Task: estimate the r2SCAN+U result for F6MnPb2 (Fmm2, no. 42).
Answer: largest local moment 4.18 μ_B, magnetization 0.00 T and E(lowest non-FM order) − E(FM) -22 meV per magnetic atom

Task: estimate the r2SCAN result for Zr2Mn3Cu (R-3m).
Answer: largest local moment 3.42 μ_B, magnetization 0.89 T, absolute spin polarisation at the Fermi level 20 % and E(lowest non-FM order) − E(FM) 22 meV per magnetic atom

Q: What does r2SCAN+U give for FFeO4Se (C2/c, no. 15)?
A: The largest local moment is 4.04 μ_B, the magnetization is 0.00 T and the E(lowest non-FM order) − E(FM) is -60 meV per magnetic atom.

Task: estimate the r2SCAN+U result for Mn3VO6 (C2) (remark: the magnetic order is undecided).
Answer: largest local moment 4.10 μ_B, magnetization 0.00 T and E(lowest non-FM order) − E(FM) -33.9 meV per magnetic atom

Task: estimate the r2SCAN+U result for CuF5Ni (C2, no. 5).
Answer: largest local moment 1.80 μ_B and magnetization 0.61 T

Task: estimate the r2SCAN result for Li2Ni3F12 (R-3) (remark: the magnetic order is undecided).
Answer: largest local moment 1.63 μ_B, magnetization 0.14 T and E(lowest non-FM order) − E(FM) 0.0 meV per magnetic atom

Q: What does r2SCAN+U+rVV10 give for F8MnSb (P21, no. 4) (remark: the magnetic order is undecided)?
A: The largest local moment is 3.16 μ_B, the magnetization is 0.32 T and the E(lowest non-FM order) − E(FM) is 0.0 meV per magnetic atom.

Q: What does r2SCAN+U give for LaNiO2 (C2/m, no. 12)?
A: The largest local moment is 0.92 μ_B, the magnetization is 0.00 T and the E(lowest non-FM order) − E(FM) is -2.6 meV per magnetic atom.

Q: What does r2SCAN give for Ba4Mn3O12Pr (R-3m, no. 166) (remark: 4f moments left out; the magnetic order is undecided)?
A: The largest local moment is 2.43 μ_B, the magnetization is 0.00 T, the absolute spin polarisation at the Fermi level is 0.0 % and the E(lowest non-FM order) − E(FM) is -1 meV per magnetic atom.

Q: What does r2SCAN give for NiO6Sr2Ta (I4/m, no. 87)?
A: The largest local moment is 0.91 μ_B, the magnetization is 0.10 T and the E(lowest non-FM order) − E(FM) is 0.0 meV per magnetic atom.

Task: estimate the PBE result for F4NiRb (P-1, no. 2).
Answer: largest local moment 0.86 μ_B, magnetization 0.02 T, absolute spin polarisation at the Fermi level 12 % and E(lowest non-FM order) − E(FM) -2 meV per magnetic atom

Q: What does r2SCAN give for O4VW (P21212, no. 18)?
A: The largest local moment is 1.64 μ_B, the magnetization is 0.00 T, the absolute spin polarisation at the Fermi level is 0.0 % and the E(lowest non-FM order) − E(FM) is -21 meV per magnetic atom.

Q: What does r2SCAN give for Li8U3N8 (I-4m2)?
A: The largest local moment is 0.90 μ_B and the magnetization is 0.04 T.

Q: What does r2SCAN give for Co3NaO12Ru4 (Im-3, no. 204)?
A: The largest local moment is 1.83 μ_B, the magnetization is 0.00 T and the absolute spin polarisation at the Fermi level is 100 %.

Q: What does r2SCAN give for GdLuO2Te (Cmce, no. 64)?
A: The largest local moment is 6.85 μ_B, the magnetization is 0.00 T and the E(lowest non-FM order) − E(FM) is -3 meV per magnetic atom.

Q: What does r2SCAN give for Ca2ScSi2 (P4/mbm, no. 127)?
A: The largest local moment is 0.18 μ_B, the magnetization is 0.00 T, the absolute spin polarisation at the Fermi level is 0.0 % and the E(lowest non-FM order) − E(FM) is -1 meV per magnetic atom.

Task: estimate the HSE06 result for NaAg2F6 (P1).
Answer: largest local moment 0.54 μ_B and magnetization 0.08 T

Task: estimate the r2SCAN result for CoMn3Sc2 (C2/m, no. 12).
Answer: largest local moment 3.31 μ_B, magnetization 0.30 T, absolute spin polarisation at the Fermi level 4 % and E(lowest non-FM order) − E(FM) -106.1 meV per magnetic atom

Q: What does r2SCAN give for Cr4KO8 (I4/m, no. 87)?
A: The largest local moment is 1.94 μ_B, the magnetization is 0.75 T, the absolute spin polarisation at the Fermi level is 100 % and the E(lowest non-FM order) − E(FM) is 10 meV per magnetic atom.
As measured, Cr4KO8 (I4/m) has a saturation moment per atom of 0.68 μB.

Task: estimate the r2SCAN result for As6CoFe4Ni (P21/m, no. 11).
Answer: largest local moment 2.12 μ_B, magnetization 0.00 T, absolute spin polarisation at the Fermi level 0.0 % and E(lowest non-FM order) − E(FM) -124 meV per magnetic atom

Task: estimate the r2SCAN+U result for CrFeMn2O6 (Ibca, no. 73).
Answer: largest local moment 3.95 μ_B, magnetization 0.22 T and E(lowest non-FM order) − E(FM) -37 meV per magnetic atom

Q: What does r2SCAN+U give for Na3Ni4O8 (C2/m, no. 12) (remark: the magnetic order is undecided)?
A: The largest local moment is 0.97 μ_B, the magnetization is 0.08 T and the E(lowest non-FM order) − E(FM) is -2 meV per magnetic atom.

Task: estimate the r2SCAN result for GdGeNb4 (Cmcm, no. 63).
Answer: largest local moment 7.27 μ_B, magnetization 0.76 T, absolute spin polarisation at the Fermi level 3 % and E(lowest non-FM order) − E(FM) 1 meV per magnetic atom

Task: estimate the r2SCAN+U result for F8Li5Mn2O2 (P1, no. 1) (remark: the magnetic order is undecided).
Answer: largest local moment 3.25 μ_B, magnetization 0.00 T and E(lowest non-FM order) − E(FM) -34 meV per magnetic atom